rev-vdW-DF2 gives Mo((CH3)3CN)2Cl2 adsorbed on Mo(110) precovered with 14.3 Zn per nm² (1.75 nm² cell) (remark: an adsorbed state may be short-lived) a d_max(Mo-Cl) within the adsorbate of 2.79 Å.